Simulation summary

1. cubic CTa (No. 225), vacancy-mediated antimony diffusion, substituting for Ta, as a complex with a vacant Ta site: PBEsol on r2SCAN geometries (remark: not checked against measurements) solute-vacancy binding energy (positive if they attract) 0.10 eV
2. orthorhombic Si2Zr (No. 63), vacancy-mediated zinc diffusion, on Si's site, paired with a Si vacancy, axes c < a < b: optB86b-vdW on r2SCAN geometries (remark: not checked against measurements) solute-vacancy binding energy (positive if they attract) -0.13 eV